First-principles data

bare TiN(100), surface Ti atom (bonded to 5 N, and to Cl of the adsorbate; level with the adsorbate-free surface's top heavy atom; one of 4 alike) beside intact adsorbed TiCl4, coverage 0.86 per nm²
functional: r2SCAN+rVV10
shortest Ti–N bond: 2.07 Å
longest Ti–N bond length: 2.19 Å
Ti(surface)-Cl(adsorbate) bond distance: 2.50 Å

hydroxylated anatase TiO2(001), with 4.7 terminal OH per nm², Ti atom (in C4H13N2OTi; bonded to 2 N and O, and to 2 O of the surface) of the adsorbed product of the step O-Ti(NMe2)3* + H2O → O-Ti(NMe2)2(OH)* + HNMe2 (earlier: Ti(NMe2)4 binds at O-H and loses NMe2 as HNMe2), coverage 0.78 per nm²
functional: r2SCAN+rVV10
remark: the real surface's full reconstruction is left out; the product may have lower forms
shortest Ti–N bond: 1.88 Å
longest Ti–N bond length: 1.90 Å
length of the Ti–O bond: 1.92 Å
minimum adsorbate–substrate bond length d(Ti–O): 1.89 Å
longest adsorbate–surface Ti–O bond: 2.26 Å
perpendicular height above the outermost heavy atom of the adsorbate-free substrate: 1.5 Å

bare (100)-oriented silicon surface with asymmetric dimers in a primitive (2×2) pattern, Ti atom (bonded to 4 N, and to 2 Si of the surface) of intact adsorbed Ti(NMe2)4, surface coverage 0.85 nm⁻²
functional: r2SCAN+rVV10
remark: partly dissociated, with a bond stretched by over 18%
shortest Ti–N bond: 1.93 Å
longest Ti–N bond length: 2.27 Å
minimum adsorbate–substrate bond length d(Ti–Si): 2.99 Å
longest adsorbate–surface Ti–Si bond: 3.03 Å
perpendicular height above the outermost heavy atom of the adsorbate-free substrate: 2.0 Å

Ru(0001), with a quarter layer of O in hcp hollows (2×2), Ti atom (bonded to 4 N, and to O of the surface) of intact adsorbed Ti(NMe2)4, coverage 0.99 per nm²
functional: r2SCAN+rVV10
shortest Ti–N bond: 1.90 Å
longest Ti–N bond length: 2.15 Å
titanium–oxygen bond distance to the surface: 1.97 Å
perpendicular height above the outermost heavy atom of the adsorbate-free substrate: 1.8 Å

pristine Mo(110), Ti atom (in C6H18N3Ti; bonded to 3 N, and to 2 Mo of the surface) of the adsorbed product of the step Ti(NMe2)4 → Ti(NMe2)3* + NMe2*, surface coverage 0.89 nm⁻²
functional: r2SCAN+rVV10
remark: the product may have lower forms
shortest Ti–N bond: 1.91 Å
longest Ti–N bond length: 2.08 Å
minimum adsorbate–substrate bond length d(Ti–Mo): 2.72 Å
longest adsorbate–surface Ti–Mo bond: 3.49 Å
perpendicular height above the outermost heavy atom of the adsorbate-free substrate: 2.3 Å

OH-terminated amorphous Ta2O5 (4.7 OH nm⁻²), Ti atom (in C6H18N3Ti; bonded to 3 N, and to 3 O of the surface) of the adsorbed product of the step O-H* + Ti(NMe2)4 → O-Ti(NMe2)3* + HNMe2, surface coverage 0.79 nm⁻²
functional: r2SCAN+rVV10
remark: one small patch, and a learned potential made the glass; the surface is metastable, as it has a lower form; the product may have lower forms
shortest Ti–N bond: 1.93 Å
longest Ti–N bond length: 1.98 Å
minimum adsorbate–substrate bond length d(Ti–O): 2.08 Å
longest adsorbate–surface Ti–O bond: 2.66 Å
perpendicular height above the outermost heavy atom of the adsorbate-free substrate: -0.2 Å

amorphous Si3N4 surface with 4.3 NH2 and 4.3 NH groups per nm², Ti atom (bonded to 4 N, and to N of the surface) of intact adsorbed Ti(NMe2)4, surface coverage 0.86 nm⁻²
functional: r2SCAN+rVV10
remark: one small patch, and a learned potential made the glass; the surface is metastable, as it has a lower form; partly dissociated, with a bond stretched by over 18%; a bond of the surface opens
shortest Ti–N bond: 1.87 Å
longest Ti–N bond length: 2.34 Å
titanium–nitrogen bond distance to the surface: 2.30 Å
perpendicular height above the outermost heavy atom of the adsorbate-free substrate: 1.5 Å